Calculated properties

[PBEsol] MgCl2 (space group P42/mnm): theoretical band gap = 4.58 eV; vs measured: MgCl2 (R-3m): band gap 9.2 eV
[PBEsol] Rh2CdHg3 (space group Cmmm), +3% uniaxial strain along [010]: theoretical band gap = 0.00 eV